First-principles data

Task: estimate the HSE06-D3(BJ)//r2SCAN+rVV10 result for the reaction Ge2H6 → GeH2(GeH3)* + H* on bare Si0.5Ge0.5(100), with buckled dimers (p(2×2)) (1.22 nm² cell) (remark: r2SCAN+rVV10 missed its lab check on barriers; a lower path may exist; one random arrangement of the alloy).
Answer: ΔE‡ (from the adsorbed state) 0.36 eV and apparent activation energy relative to the separated reactants -0.54 eV

Task: estimate the HSE06 result for As on O's site in monoclinic HfO2 (P21/c) (on the O site with 3 Hf neighbours at a mean 2.08 Å, net spin 0 μB at charge +7 and 1 μB at charge +6) (remark: it has rearranged away from the named sites; one charge is never the lowest (negative U); an unsure charge correction).
Answer: total mass-weighted distortion ΔQ (+7/+6) 6.37 amu^½ Å and maximum atomic displacement between charge states +7 and +6 0.59 Å

Task: estimate the HSE06-D3(BJ)//r2SCAN+rVV10 result for the reaction HfCp2Cl2 → Hf(C5H5)2Cl* + Cl* (opening one of the surface's Si-Si bonds; HfCp2Cl2 = dichlorobis(cyclopentadienyl)hafnium) on 2×1-reconstructed Si(100) with both atoms of each dimer terminated by one H apiece (1.18 nm² of surface per supercell) (remark: r2SCAN+rVV10 missed its lab check on barriers; a lower path may exist; the saddle may be that of another motion).
Answer: ΔE‡ (from the adsorbed state) 2.12 eV and apparent activation energy relative to the separated reactants 1.38 eV

Q: What does r2SCAN give for a near-interface C dangling bond with three Si back-bonds at SiO2/4H-SiC(1-100) (0.4 Å into the 4H-SiC from interface 1, Fermi level at the VBM of 4H-SiC, against H2 molecules) (remark: one site in one model; not checked against measurements)?
A: The formation energy relative to the H-passivated site (q = 0) is 2.15 eV and the formation energy relative to the H-passivated site (q = -1) is 3.53 eV.

Q: What does r2SCAN give for F at the Σ5 (001) twist grain boundary in fcc Ir (one solute atom per 0.74 nm²) (remark: only its sign was checked against measurements)?
A: The solute-induced change in the work of separation per solute atom in the Rice-Wang model, solute staying where cleavage leaves it (negative = embrittling) is -2.48 eV and the W_sep(segregated) − W_sep(clean), as-cleaved solute position is -0.54 J m⁻².

Q: What does PBEsol on rescaled r2SCAN geometries give for one S atom captured by the Ru monovacancy in RuSi (Pm-3m) (remark: not checked against measurements; the small cell strains the interstitial, raising its energy)?
A: The log10 of the vacancy-to-host-atom ratio at which half of the sulfur is trapped at 100 °C is -52.7, the log10 of the vacancy-to-host-atom ratio at which half of the sulfur is trapped at 400 °C is -29.6 and the log10 of the vacancy-to-host-atom ratio at which half of the sulfur is trapped at 800 °C is -18.8.

Task: estimate the PBEsol on rescaled r2SCAN geometries (VASP) result for magnesium on a scandium site at an antiphase domain boundary lying on (111) in Al3Sc (Pm-3m) (one half-crystal displaced by 1/2[1-10] relative to the other) (remark: not checked against measurements; the reference site may not be converged).
Answer: segregation energy at the site closest to the fault plane (negative = bound) -0.485 eV

Task: estimate the B2GP-PLYP-D3(BJ)//ωB97X-D3(BJ) result for gaseous CoCl(CO) (name: carbonylchlorocobalt) (remark: not checked against measurements).
Answer: ionisation energy (vertical) 9.76 eV, adiabatic IE 9.27 eV, adiabatic electron affinity 1.21 eV and vertical detachment energy of the anion 1.36 eV

Task: estimate the PBEsol on r2SCAN geometries result for glide on (110) with slip vector 1/2[1-11] in WSi2 (I4/mmm) (slip between atomic layers 2.20 Å apart, 3% compression along the plane normal, energies as enthalpies at fixed normal stress) (remark: not checked against measurements).
Answer: unstable SFE with both in-plane and out-of-plane relaxation 2205 mJ/m²

Q: What does rev-vdW-DF2 give for N2O adsorbed on Rh(111)?
A: The minimum adsorbate–surface N–Rh distance is 1.99 Å, the N–N bond length in the adsorbate is 1.36 Å and the N-O bond length of the adsorbed species is 1.21 Å.

Task: estimate the ωB97M-V//ωB97X-D3(BJ) result for the gas-phase dissociative electron attachment e⁻ + ZrCl3Br → ZrCl2Br⁻ + Cl (remark: not checked against measurements; a ground state's spin is unsure; spin-contaminated).
Answer: thermochemical threshold Eth(0 K) 3.39 eV

Q: What does B2GP-PLYP-D3(BJ)//ωB97X-D3(BJ) give for the gas-phase ion-pair formation e⁻ + NHSiMe3 → (CH3)2SiNH⁺ + CH3⁻ + e⁻ (parent molecule: trimethylsilylaminyl radical) (remark: not checked against measurements)?
A: The thermochemical threshold Eth(0 K) is 10.02 eV.

Task: estimate the HSE06 on r2SCAN geometries result for a Ga atom (bonded to 4 O; 2.49 Å from the defect) at interstitial H (charge -1; as H on metal; nearest metals Ga at 1.7 Å, Zn at 1.8 Å, Ga at 2.5 Å, In at 2.9 Å and In at 3.2 Å) in amorphous InGaZnO4 (cooled at 3 K/ps) (remark: such values missed their lab check; a learned potential made the glass; usually not the lowest form at this charge).
Answer: ⁷¹Ga quadrupole coupling C_Q (eQV_zz/h) -20.0 MHz

Task: estimate the HSE06 on r2SCAN+rVV10 geometries result for polar o-ZrO2 co-doped on the cation sublattice with Y (6.25%) and Ta (6.25%) (cell relaxed to zero stress, single Zr28Y2Ta2O64 SQS, all units switched together through Pbcm, oxygen penetrating the cation planes).
Answer: calculated band gap (at the transition state) 5.24 eV

Task: estimate the optB88-vdW//r2SCAN+rVV10 result for the reaction N-H* + MoO2Cl2 → N-MoO2Cl* + HCl at a full inhibitor layer of butanoic acid (bound by nPrCOOH + NH2* → C4H7O2* + NH3; 4.3 per nm²) on amorphous Si3N4 surface with 4.3 NH2 nm⁻² and 4.3 NH nm⁻² (1.16 nm² of surface per supercell) (remark: not checked against measurements; its edge-sharing tetrahedra may be unusually reactive; one patch of a glass that a learned potential made; the slab has a lower form).
Answer: apparent activation energy relative to the separated reactants 0.53 eV, ΔE‡ (from the adsorbed state) 1.51 eV, energy change of reaction from isolated reactants to adsorbed products -0.19 eV and net reaction energy with reactants and products at infinite separation 0.32 eV

Task: estimate the r2SCAN+rVV10//rev-vdW-DF2 result for splitting of chemisorbed CNH into adsorbed CN and a hydrogen adatom on Si-terminated NbSi2(10-12) (remark: the same calculation in rev-vdW-DF2 missed its lab check; the surface itself rearranges).
Answer: forward activation barrier from the adsorbed reactant 1.46 eV

Q: What does ωB97M-V/SMD//B3LYP-D4 give for H3PO4-mediated Si–N bond cleavage in the Si(NH2)2F-NH2 cluster model of SiN_x in water (explicit solvation by 3 further H2O, 1 mol dm⁻³ etchant, by an associative mechanism) (remark: this method missed its lab check)?
A: The electronic energy of the entrance-channel complex relative to the separated-reactant asymptote is -68.4 kJ mol⁻¹, the electronic energy of TS1 (Si–O bond formation) relative to the isolated reactants is -57.7 kJ mol⁻¹, the electronic energy of adduct IM1 with respect to the separated reactants is -124.7 kJ mol⁻¹, the ΔE_elec of the H-transfer transition state TS2 vs. separated reactants is -109.3 kJ mol⁻¹, the E_elec rel. to isolated reactants (2nd intermediate, adduct) is -163.5 kJ mol⁻¹ and the electronic energy of TS3 (Si–O bond formation) relative to separated reactants is -122.2 kJ mol⁻¹.

Q: What does r2SCAN+rVV10 give for BEt3 adsorbed on hydroxylated α-Al2O3(0001), with 15.3 bridging OH per nm² (coverage 0.73 per nm², intact)?
A: The adsorbate net charge from Bader analysis is 0.00 e and the adsorption-induced vacuum level shift is 0.01 eV.

Task: estimate the RPBE + dilute-defect thermodynamics result for Al3Ti (I4/mmm) (0.2 at% Ti above stoichiometry, D0_22 (tI8) polymorph) (remark: the same calculation in r2SCAN missed its lab check on diffusion in compounds).
Answer: effective diffusion activation energy, Al vacancy mechanism, c direction, 300 °C, including vacancy formation and migration 2.95 eV, apparent c-axis diffusion activation energy at 300 °C, Al antisite–vacancy complex mechanism, formation plus migration 8.57 eV, apparent c-axis diffusion activation energy at 300 °C, Ti antisite–vacancy complex mechanism, formation plus migration 3.22 eV, effective diffusion activation energy, interstitial Al, c direction, 300 °C, including formation and migration contributions 3.88 eV and effective diffusion activation energy, interstitial Ti, c direction, 300 °C, including formation and migration contributions 4.23 eV

Q: What does r2SCAN-D4//ωB97X-D3(BJ) give for the reactant complex of the gas-phase ligand exchange Ru(EtCp)(dmpd) + AlH3 → RuH(dmpd) + AlH2(EtCp) (singlet; dmpd: 2,4-dimethylpentadienyl) (remark: not checked against measurements)?
A: The H(298 K) − ΣH(free reactants, 298 K) is -81.1 kJ mol⁻¹.

Q: What does LC-ωPBE-D3(BJ)/SMD//B3LYP-D4 give for hydrolysis of the Si–O bond in the SiO2 cluster model Si(OH)3-OSi(OH)F2 by H2O in aqueous solution (extra explicit H2O: 3, medium: pure water, mechanism: associative) (remark: this method missed its lab check; the change with temperature is unreliable)?
A: The log10 of the reaction rate per bond in 1/s from the Eyring equation for pure water at 80 °C is 1.1 and the log10 of the reaction rate per bond in 1/s from the Eyring equation for pure water at 160 °C is 1.3.

Task: estimate the transition-state theory on PBE0-D3(BJ) result for the gas-phase reaction HfI4 + H2S → HfI3(SH) + HI (remark: not checked against measurements; the barrier from the reactants' complex may be much higher).
Answer: decadic logarithm of the rate per molecule (s⁻¹) at T = 200 °C with 100 Pa of the co-reactant -2.6, decadic logarithm of the rate per molecule (s⁻¹) at T = 300 °C with 100 Pa of the co-reactant -1.5 and decadic logarithm of the rate per molecule (s⁻¹) at T = 400 °C with 100 Pa of the co-reactant -0.8

Task: estimate the CCSD(T)//ωB97X-D3(BJ) result for the gas-phase ion-pair formation e⁻ + Se(NMe2)(OH) → Se(OH)⁻ + NMe2⁺ + e⁻ (remark: not checked against measurements; a ground state's spin is unsure; the ion is taken intact, though it has a lower isomer).
Answer: thermochemical threshold Eth(0 K) 9.49 eV

Task: estimate the HSE06 on r2SCAN geometries result for an O atom (bonded to 1 In, 1 Ga and 1 Zn; 2.74 Å from the defect) at an O vacancy holding two H (charge +2; as one H on metal and a hydroxyl; the missing O was bonded to 2 In and 1 Ga; nearest metals Ga at 1.8 Å, In at 2.2 Å, In at 2.4 Å, Ga at 3.4 Å and Zn at 3.5 Å) in amorphous mixed oxide of indium, gallium and zinc in the atomic proportions 3:1:2 (remark: such values missed their lab check; a learned potential made the glass).
Answer: electric quadrupole coupling constant C_Q of the O-17 nucleus 5.29 MHz